Simulation summary

[TM] BiSc₂O₂ (I4/mmm), at the lattice parameters of Y₂BiO₂: density of states within about 0.2 eV of the Fermi energy = 0.138 states/eV per atom
[DFT-LDA] NiNb₂ (I4/mcm), biaxial ε∥ = +1.6%, (100) plane: density of states within about 0.2 eV of the Fermi energy = 1.220 states/eV per atom
[GGA-PBEsol] BaAuIn (P-6m2), on the lattice of BaPdIn: density of states within about 0.2 eV of the Fermi energy = 0.632 states/eV per atom, ⟨vF⟩ = 5.513 10⁵ m/s, free-carrier plasma energy averaged over all directions = 4.713 eV, Drude ħω_p (ab-plane component) = 4.872 eV, ħω_p,c = 4.380 eV, ⟨ρλ⟩ (orientational average) = 15.11 10⁻¹⁶ Ω m²
[HSE] In₂AsN (P4/mmm), at 4 GPa: density of states within about 0.2 eV of the Fermi energy = 0.283 states/eV per atom, ⟨vF⟩ = 5.942 10⁵ m/s